Calculated properties

With GW (G0W0 from PBE), we obtain for W3MoS2Se6 [Pm] a calculated direct band gap of 1.502 eV.